Calculated properties

compound & space group & system & functional & remark & result \\
\hline
Ba2YRu0.5Ir0.5O6 & Fm-3m & random alloy & DFT-r2SCAN & - & average Ru–O nearest-neighbor distance 1.96 angstrom; average Ir–O nearest-neighbor distance 1.97 angstrom \\
Sb$_{0.533}$Bi$_{1.467}$Te$_{3}$ & R$\bar{3}$m & statistically disordered mixed crystal & r²SCAN+rVV10 & - & average Bi–Te nearest-neighbor distance 3.15 angstrom; average Sb–Te nearest-neighbor distance 3.10 angstrom \\
Mn$_{0.5}$Ni$_{0.5}$O & Fm$\bar{3}$m & statistically disordered mixed crystal & r²SCAN+U & - & average Ni–O nearest-neighbor distance 2.13 angstrom; average Mn–O nearest-neighbor distance 2.19 angstrom \\
Au$_{0.5}$Bi$_{1.5}$Se$_{3}$ & R$\bar{3}$m & statistically disordered mixed crystal & r²SCAN+rVV10 & Its Au was calculated without spin, though such an ion may have a moment. In our three tests the state with spin was the lower, so these values may be a wrong state's & average Bi–Se nearest-neighbor distance 2.99 angstrom; average Au–Se nearest-neighbor distance 2.79 angstrom \\
Ce$_{0.514}$Zr$_{0.486}$O$_{2}$ & Fm$\bar{3}$m & statistically disordered mixed crystal & DFT-r2SCAN & - & average Zr–O nearest-neighbor distance 2.26 angstrom; average Ce–O nearest-neighbor distance 2.34 angstrom \\
Y$_{0.667}$Sc$_{5.333}$WO$_{12}$ & R$\bar{3}$ & statistically disordered mixed crystal & DFT-r2SCAN & - & average Y–O nearest-neighbor distance 2.25 angstrom; average Sc–O nearest-neighbor distance 2.13 angstrom \\
La$_{0.5}$Sr$_{0.5}$Al$_{4}$ & I4/mmm & statistically disordered mixed crystal & DFT-r2SCAN & - & average Sr–Al nearest-neighbor distance 3.47 angstrom; average La–Al nearest-neighbor distance 3.46 angstrom \\
GdAl0.625Ga0.375O3 & Pnma & random alloy & DFT-r2SCAN & - & average Al–O nearest-neighbor distance 1.92 angstrom; average Ga–O nearest-neighbor distance 1.97 angstrom \\